We ran DFT-r2SCAN on Sr<sub>5</sub>O<sub>4</sub> (I4/m, no. 87) and found that its ⟨q<sub>Bader</sub>⟩(Sr) is 1.40 e and its ⟨q<sub>Bader</sub>⟩(O) is -1.55 e.
When RhTi<sub>3</sub>S<sub>6</sub> (R-3, no. 148) is calculated with DFT-r2SCAN, the ⟨q<sub>Bader</sub>⟩(Rh) is 0.50 e, the ⟨q<sub>Bader</sub>⟩(Ti) is 1.74 e and the ⟨q<sub>Bader</sub>⟩(S) is -0.96 e.
We ran DFT-r2SCAN on Ca3CrN4 (Pbca) and found that its ⟨q<sub>Bader</sub>⟩(Ca) is 1.49 e, its ⟨q<sub>Bader</sub>⟩(Cr) is 1.74 e and its ⟨q<sub>Bader</sub>⟩(N) is -1.55 e.
When C<sub>10</sub>H<sub>6</sub>Br<sub>4</sub>Cl<sub>2</sub>HgN<sub>2</sub> (P-4b2, no. 117) is calculated with r2SCAN+rVV10, the ⟨q<sub>Bader</sub>⟩(Hg) is 0.98 e, the ⟨q<sub>Bader</sub>⟩(C) is 0.21 e, the ⟨q<sub>Bader</sub>⟩(N) is -1.29 e, the ⟨q<sub>Bader</sub>⟩(H) is 0.14 e, the ⟨q<sub>Bader</sub>⟩(Br) is -0.04 e and the ⟨q<sub>Bader</sub>⟩(Cl) is -0.60 e.
We ran DFT-r2SCAN on Pd<sub>4</sub>SiAs (Pnma, no. 62) and found that its ⟨q<sub>Bader</sub>⟩(Pd) is -0.22 e, its ⟨q<sub>Bader</sub>⟩(Si) is 0.83 e and its ⟨q<sub>Bader</sub>⟩(As) is 0.05 e.
We ran DFT-r2SCAN on V<sub>2</sub>CrRu (Fm-3m, no. 225) and found that its ⟨q<sub>Bader</sub>⟩(V) is 0.86 e, its ⟨q<sub>Bader</sub>⟩(Cr) is -0.02 e and its ⟨q<sub>Bader</sub>⟩(Ru) is -1.70 e.
When La<sub>6</sub>CoAu<sub>2</sub>N (P2<sub>1</sub>/c, no. 14) is calculated with DFT-r2SCAN, the ⟨q<sub>Bader</sub>⟩(La) is 1.21 e, the ⟨q<sub>Bader</sub>⟩(Co) is -1.49 e, the ⟨q<sub>Bader</sub>⟩(Au) is -1.98 e and the ⟨q<sub>Bader</sub>⟩(N) is -1.82 e.
We ran DFT-r2SCAN on YMnAl5 (P4/mmm) and found that its ⟨q<sub>Bader</sub>⟩(Y) is 1.34 e, its ⟨q<sub>Bader</sub>⟩(Mn) is -2.06 e and its ⟨q<sub>Bader</sub>⟩(Al) is 0.14 e.
We ran r2SCAN+U on 9R-BaMnO<sub>3</sub> (R-3m, no. 166) and found that its ⟨q<sub>Bader</sub>⟩(Ba) is 1.62 e, its ⟨q<sub>Bader</sub>⟩(Mn) is 1.95 e and its ⟨q<sub>Bader</sub>⟩(O) is -1.19 e.
We ran DFT-r2SCAN on CaCu<sub>4</sub>As<sub>2</sub> (R-3m, no. 166) and found that its ⟨q<sub>Bader</sub>⟩(Ca) is 1.41 e, its ⟨q<sub>Bader</sub>⟩(Cu) is 0.12 e and its ⟨q<sub>Bader</sub>⟩(As) is -0.94 e.
We ran r2SCAN+rVV10 on BaAg2BiAs (P4/nmm) and found that its ⟨q<sub>Bader</sub>⟩(Ba) is 1.33 e, its ⟨q<sub>Bader</sub>⟩(Ag) is -0.14 e, its ⟨q<sub>Bader</sub>⟩(Bi) is -0.20 e and its ⟨q<sub>Bader</sub>⟩(As) is -0.84 e.
When FeAs2O4 (P42/mbc) is calculated with r2SCAN+U, the ⟨q<sub>Bader</sub>⟩(Fe) is 1.50 e, the ⟨q<sub>Bader</sub>⟩(As) is 1.78 e and the ⟨q<sub>Bader</sub>⟩(O) is -1.27 e.
When Li<sub>3</sub>Ho<sub>3</sub>ZrS<sub>8</sub> (R-3m, no. 166) is calculated with DFT-r2SCAN, the ⟨q<sub>Bader</sub>⟩(Li) is 0.91 e, the ⟨q<sub>Bader</sub>⟩(Ho) is 1.96 e, the ⟨q<sub>Bader</sub>⟩(Zr) is 2.23 e and the ⟨q<sub>Bader</sub>⟩(S) is -1.36 e.
We ran DFT-r2SCAN on Hf<sub>4</sub>InSnC<sub>2</sub> (P-6m2, no. 187) and found that its ⟨q<sub>Bader</sub>⟩(Hf) is 1.63 e, its ⟨q<sub>Bader</sub>⟩(In) is -0.95 e, its ⟨q<sub>Bader</sub>⟩(Sn) is -0.98 e and its ⟨q<sub>Bader</sub>⟩(C) is -2.29 e.
When C18H18O (P21) is calculated with r2SCAN+rVV10, the ⟨q<sub>Bader</sub>⟩(C) is 0.02 e, the ⟨q<sub>Bader</sub>⟩(H) is 0.04 e and the ⟨q<sub>Bader</sub>⟩(O) is -1.20 e.
We ran r2SCAN+rVV10 on N<sub>2</sub>S<sub>4</sub>O<sub>2</sub> (P-1, no. 2) and found that its ⟨q<sub>Bader</sub>⟩(N) is -1.47 e, its ⟨q<sub>Bader</sub>⟩(S) is 1.37 e and its ⟨q<sub>Bader</sub>⟩(O) is -1.27 e.